Calculated properties

formula, symmetry, system, theory, remark, result, experiment
Ba2Sr2SeTe3, #65, -, PET-OMAD-S (machine-learned potential), -, atomic volume 37 A^3/atom, -
SbAsTe3, #62, "nanosheet, 3L", r2SCAN+D3(BJ), -, calculated VBM–CBM gap 0.7 eV, -
PtAg3, #221, "Sc substituting for Ag (ScAg), sublattice concentration 1/24", PBEsol, -, average DOS within approximately ±0.4 eV of the Fermi level 0.288 states/eV per atom, -
LaAuO (101) surface, #129, film 3.5 angstroms in thickness, HSE06, -, mean nearest-neighbor separation 2.429 Å; film thickness (nucleus to nucleus) 1.996 Å; shortest interatomic distance d_min 2.235 Å, -
ScFe4P2, #136, -, PBEsol, -, net magnetization 0.3 μB per atom, -
AgBC4N4, #215, "Al substituting for N (AlN), sublattice concentration 1/16", HISS, -, calculated largest E_g near the Fermi energy 3.262 eV; calculated occupied-unoccupied gap 3.262 eV; cell spin magnetic moment 2 Bohr magnetons; maximum spin magnetic moment on a single atom 0.790 Bohr magnetons, -
CaO4Cl2, -, "neutral Ca vacancy (VCa) in a sheet, 28 atoms per supercell, pure elements as reference", HSE06, doubtful: it includes the strain energy of another functional's geometry, defect formation enthalpy ΔH_f 9.6 eV, -
NbPd6Cu, #123, "neutral Cu antisite on the Pd site (CuPd) (next to 4 Cu and 8 Pd), calculated in a cell of 32 atoms", optB88-vdW, -, average DOS within approximately ±0.4 eV of the Fermi level 0.700 states/eV per atom, -
β-Nb2C, -, "Ti substituting for Nb (TiNb), sublattice concentration 1/18", MS1, -, average DOS within approximately ±0.4 eV of the Fermi level 0.499 states/eV per atom, -
ScHf3Pt2, -, "(110) film, about 8 Å thick (on the ordered crystal's own axes)", rev-vdW-DF2, -, average DOS within approximately ±0.2 eV of the Fermi level 0.950 states/eV per atom, -
SnCl2, C2/m, "neutral Cl vacancy (site 2 of 3), 27-atom cell, Cl-rich", HSE06, doubtful: it includes the strain energy of another functional's geometry, defect formation enthalpy ΔH_f 2.6 eV, -
Gd2Ge2O7 (110) surface, #12, film 16.6 angstroms in thickness, SCAN+rVV10, doubtful: it includes the strain energy of another functional's geometry, surface energy per unit area 1.1 J/m^2, -
Ba5Ag, P4/mmm, "(110) surface, 11.7 Å film", HSE06, -, calculated VBM–CBM gap 0.0 eV, -
Hg3TeSe2, #36, -, PBEsol, -, B_0 48 GPa, -
Ta4Rh5 (100) surface, #139, film 12.6 angstroms in thickness, PET-OMat-S (machine-learned potential), -, surface energy per unit area 2.6 J/m^2, -
In2O3 (010) surface, #60, film 5.5 angstroms in thickness, LDA, -, ionization energy 6.7 eV, In2O3 (Ia-3): ionisation energy = 8.15 eV